{"formula": "Pd6SbTe2", "sg": "I4mm", "case": "-0.5% biaxial strain in the (001) plane", "xc": "hybrid DFT (HSE06)", "N(E) within ~0.2 eV of EF [states/eV per atom]": 0.339, "strain energy Es [meV per atom]": 0.391, "average in-plane normal stress (+ tensile, − compressive) [GPa]": -0.575}
{"formula": "trigonal Ru-Ni-Cu-Al compound RuNiCu₉Al", "sg": "P3m1", "xc": "rev-vdW-DF2", "calculated band gap Eg [eV]": 0.00}
{"formula": "cubic Mg-Ti-Cu compound MgTiCu₄", "sg": "F-43m", "xc": "MS0", "calculated band gap Eg [eV]": 0.00}
{"formula": "hexagonal BaGe₅ (barium germanide)", "sg": "P6/mmm", "xc": "r²SCAN+rVV10", "remark": "doubtful: it includes the strain energy of another functional's geometry", "ΔEf [eV per atom]": -0.15}
{"formula": "cubic ordered Ge₀.₇₅Sn₀.₂₅", "sg": "Fm-3m", "xc": "DFT (r2SCAN)", "calculated density [g/cm^3]": 6.759, "nearest-neighbor distance averaged over all atoms [Å]": 2.995, "a-axis length [Å]": 6.916, "average distance from the Ge site to its 8 nearest neighbors [Å]": 2.995}
{"formula": "orthorhombic Hf₃PO", "sg": "Cmcm", "case": "on the lattice of Hf3PN", "xc": "DFT (r2SCAN)", "N(E) within ~0.2 eV of EF [states/eV per atom]": 0.487, "GH [GPa]": 95.59, "VRH-averaged elastic modulus E [GPa]": 244.0, "Hill-averaged Poisson ratio": 0.276, "longitudinal wave speed cL in a polycrystal [km s⁻¹]": 4.953, "aggregate shear-wave velocity VS [km s⁻¹]": 2.754}
{"formula": "hexagonal MgSc₂N (magnesium scandium nitride)", "sg": "P6₃/mmc", "case": "+3% biaxial strain in the (0001) plane", "xc": "MACE-MPA-0 (machine-learned potential)", "atomic volume [A^3/atom]": 18.9}
{"formula": "trigonal ordered Hf₀.₅Ti₀.₅Fe₂", "sg": "P-3m1", "xc": "DFT (LDA)", "N(E) within ~0.4 eV of EF [states/eV per atom]": 1.218, "electron spin polarization in an energy window around EF [%]": -9.09, "largest single-site spin moment (m_max) [Bohr magnetons]": 1.604}
{"formula": "SrScO3", "sg": "Pm-3m", "xc": "DFT (LDA)", "N(E) within ~0.2 eV of EF [states/eV per atom]": 0.928}
{"formula": "NaLaRu2O6", "sg": "P4/mmm", "xc": "DFT (r2SCAN)", "magnetic moment [μ_B/atom]": 0.40}
{"formula": "triclinic Y₃CuSe₆ (yttrium copper selenide)", "sg": "P-1", "case": "+1% uniaxial strain along [001]", "xc": "optB88-vdW", "N(E) within ~0.2 eV of EF [states/eV per atom]": 0.262}
{"formula": "BaVAs2O8", "sg": "C2/m", "xc": "r²SCAN-L", "magnetic moment [μ_B/atom]": 0.08}
{"formula": "monoclinic CsRbAg₆Te₄ (cesium rubidium silver telluride)", "sg": "C2/m", "case": "-0.8% uniaxial strain along [001]", "xc": "DFT-PBEsol", "calculated Eg (direct) [eV]": 1.827}
{"formula": "trigonal ZrPt₂Se₄Te₂", "sg": "P3m1", "xc": "DFT (LDA)", "N(E) within ~0.2 eV of EF [states/eV per atom]": 0.255}
{"formula": "tetragonal In-Ta-Ni compound InTaNi₂", "sg": "P4/mmm", "xc": "AM05", "calculated band gap Eg [eV]": 0.00}
{"formula": "powellite (CaMoO₄)", "xc": "DFT (r2SCAN)", "harmonic average of the effective mass of holes over crystal directions [mₑ]": 2.114}
{"formula": "hexagonal Cr₄AuGeC₂", "sg": "P-6m2", "xc": "DFT (r2SCAN)", "C33 [GPa]": 344.6, "C44 [GPa]": 70.01, "Hill-averaged Poisson ratio": 0.324, "longitudinal wave speed cL in a polycrystal [km s⁻¹]": 6.006, "aggregate shear-wave velocity VS [km s⁻¹]": 3.062, "θD^el [K]": 454.9}
{"formula": "orthorhombic PbSn₂CdTe₄ (lead tin cadmium telluride)", "sg": "Pmm2", "case": "on the lattice of PbSn2ZnTe4", "xc": "DFT (r2SCAN)", "calculated band gap Eg [eV]": 0.00}
{"formula": "TaMoRuCo4Rh", "sg": "Amm2", "case": "+1.5% uniaxial strain along [100]", "xc": "HISS", "N(E) within ~0.2 eV of EF [states/eV per atom]": 0.358}
{"formula": "monoclinic Ga₃PAs₂", "sg": "C2/m", "case": "C2/m order with 56% unlike pairs", "xc": "DFT-PBEsol", "calculated band gap Eg [eV]": 0.00}
{"formula": "trigonal BaRhBiO₆ (barium rhodium bismuth oxide)", "sg": "P-31c", "xc": "MS0", "largest single-site spin moment (m_max) [Bohr magnetons]": 1.027}
{"formula": "rhombohedral CdGaPSe", "sg": "R3m", "xc": "vdW-DF2", "C44 [GPa]": 20.76, "Hill-averaged Poisson ratio": 0.274, "longitudinal wave speed cL in a polycrystal [km s⁻¹]": 4.128, "aggregate shear-wave velocity VS [km s⁻¹]": 2.302, "θD^el [K]": 254.7}
{"formula": "trigonal Ru-Co-Ni-Al compound RuCo₂NiAl₂", "sg": "P3m1", "xc": "DFT (r2SCAN)", "N(E) within ~0.2 eV of EF [states/eV per atom]": 0.585, "electron spin polarization in an energy window around EF [%]": -43.41, "largest single-site spin moment (m_max) [Bohr magnetons]": 1.242}
{"formula": "trigonal Cd₂Al₂Se₃Te₂", "sg": "P-3m1", "xc": "r²SCAN+D3(BJ)", "atomic volume [A^3/atom]": 27.1}
{"formula": "Pd2PtAl2", "sg": "C2", "xc": "DFT-PBEsol", "atomic volume [A^3/atom]": 15.0}
{"formula": "GdCoPb5", "sg": "P4/mmm", "xc": "PBEsol+DMFT", "largest long-lived d-shell local moment in the paramagnetic state [Bohr magnetons]": 0.427, "maximum instantaneous local moment of a d shell [Bohr magnetons]": 1.478, "quasiparticle mass renormalization": 1.401}
{"formula": "tetragonal KMg₄PAs₂", "sg": "P4/mmm", "case": "at 1 GPa", "xc": "DFT-PBEsol", "remark": "doubtful", "average electron effective mass [mₑ]": 0.39}
{"formula": "cubic Ir-Au compound IrAu₃", "sg": "Pm-3m", "xc": "DFT (r2SCAN)", "N(E) within ~0.2 eV of EF [states/eV per atom]": 0.691, "average Fermi velocity [10⁵ m/s]": 3.981, "GH [GPa]": 16.68, "VRH-averaged elastic modulus E [GPa]": 48.65, "C11 [GPa]": 203.2, "C12 [GPa]": 192.9}
{"formula": "Mg2SnSiN4", "sg": "I-42m", "case": "at 3 GPa", "xc": "optB88-vdW", "average electron effective mass [mₑ]": 0.26}
{"formula": "tetragonal NpBr₄ (neptunium bromide)", "sg": "I4₁/amd", "case": "+2.25% biaxial strain in the (100) plane, other dimensions held", "xc": "hybrid DFT (HSE06)", "largest single-site spin moment (m_max) [Bohr magnetons]": 3.193}
{"formula": "monoclinic Pd₅AuC₂ (palladium gold carbide)", "sg": "C2", "xc": "DFT-PBEsol", "ΔEf [eV per atom]": 0.24}
{"formula": "cubic Ti-Co compound TiCo", "sg": "Pm-3m", "case": "-2.4% uniaxial strain along [111]", "xc": "GW (G₀W₀@PBEsol)", "calculated band gap Eg [eV]": 0.00, "lab value": "unstrained TiCo (Pm-3m): band gap = 0 eV (a metal, no gap)"}